compound	case	functional	remark	result
pseudomorphic Al0.25Ga0.75N on GaN(0001)	Al atom (bonded to 4 N at 1.90 to 1.91 Å; 3.4 Å from the defect's centre; 1.0 Å into the Al0.25Ga0.75N from the interface at the N face (000-1) of GaN) at interstitial H (charge +1; 0.2 Å into the GaN from the interface at the N face (000-1) of GaN) in a stack	HSE06 hybrid DFT	one small model of the interface; the alloy is an ordered stand-in	IAO atomic charge of aluminum in the electronic ground state 1.09 e
a free-standing (111) film of 5 cation layers cut from polar orthorhombic (Pca21) HfO2	polar axis c, with 1 × (3 O replaced by 2 N) on each face per 45 Å² cell	r2SCAN+rVV10	not checked against measurements	CN_eff (cation layer 1 from the polarization's positive face) 5.4; CN_eff (cation layer 2 from the polarization's positive face) 6.4; CN_eff (cation layer 3 from the polarization's positive face) 6.8; CN_eff (cation layer 4 from the polarization's positive face) 6.6; CN_eff (cation layer 5 from the polarization's positive face) 5.2
vapor-phase ligand metathesis of RuCl₄ with BH₃ giving RuHCl₃ and BH₂Cl	-	transition-state theory with Eckart tunneling on PBE0-D3(BJ)//ωB97X-D3(BJ)	not checked against measurements; in ωB97M-V at 300 °C it's limited by collisions, so only an upper bound; a ground state's spin is unsure; overstated, as the saddle lies below the reactants	log10 k at 100 °C (high-pressure limit, k in cm³ molecule⁻¹ s⁻¹) -9.2; log10 k at 200 °C (high-pressure limit, k in cm³ molecule⁻¹ s⁻¹) -9.2; log10 k at 300 °C (high-pressure limit, k in cm³ molecule⁻¹ s⁻¹) -9.1; log10 k at 400 °C (high-pressure limit, k in cm³ molecule⁻¹ s⁻¹) -9.1
an isolated pair of neutral Fe and Sn atoms	lowest electronic state found, spin-unrestricted	scalar-relativistic r2SCAN	-	twice the total spin projection (2S_z) at 0.35 Å 2; twice the total spin projection (2S_z) at 0.4 Å 2; twice the total spin projection (2S_z) at 0.45 Å 4; twice the total spin projection (2S_z) at 0.5 Å 2; twice the total spin projection (2S_z) at 0.6 Å 0.00; twice the total spin projection (2S_z) at 0.7 Å 2
Al(CH3)Cl2 adsorbed on Ni(111)	-	rev-vdW-DF2	this method missed its lab check on binding energies; a bond is so stretched that an adsorbate may be little more than its pieces; some starts fell apart, so it may be short-lived	ΔG_ads (harmonic approximation, 200 °C, 10 Pa) -0.52 eV; ΔG_ads (harmonic approximation, 300 °C, 10 Pa) -0.27 eV; ΔG_ads (harmonic approximation, 400 °C, 10 Pa) -0.02 eV
dissociation of adsorbed SiClI₂ into SiI₂* and Cl* on Si-terminated NiSi₂(111)	-	harmonic transition-state theory on RPBE//rev-vdW-DF2	a reactant or product has no intact minimum	log10(k1/s⁻¹), forward step, T = 200 °C 5.6; log10(k1/s⁻¹), forward step, T = 300 °C 6.9; log10(k1/s⁻¹), forward step, T = 400 °C 7.8
otherwise H-covered Si(001) with a (2×1) reconstruction	reaction Ge2H6(g) → Ge2H5* + H* (dissociative adsorption) at neighbouring atoms of two dimers in one row (bare Si and bare Si), 2.36 nm² simulation cell	transition-state theory on r2SCAN+rVV10	this method missed its lab check on barriers; the saddle may be that of another motion	log10 of the rate coefficient in s⁻¹ for crossing the barrier out of the adsorbed state at 800 °C 11.6; log10 of the rate coefficient in s⁻¹ for crossing the barrier out of the adsorbed state at 1000 °C 11.6
short-circuited capacitor of tetragonal P42/nmc Hf₀.₅Zr₀.₅O₂(100) with Ti-terminated TiN(111) electrodes	8 cation planes thick, ordered alloy, clamped to the polar phase's lattice, pseudocubic indices, fourfold axis in the plane along the polar phase's long axis, rock-salt TiN strained to fit the film, abrupt single-domain model, at the wider of its two interfaces	r2SCAN+rVV10	not checked against measurements	number of contacts per unit area between film Hf and electrode Ti atoms 12.6 per nm²; d_min(Hf_film–Ti_electrode) 2.89 angstrom; mean separation of film Hf and electrode Ti atoms in contact across the interface 3.30 angstrom